DFT results

Task: estimate the DFT (PBEsol) result for SnSi$_7$ in R3 (-3% (11-20) biaxial strain).
Answer: elastic strain energy 21.11 meV atom⁻¹ and average in-plane stress (tensile positive) -5.870 GPa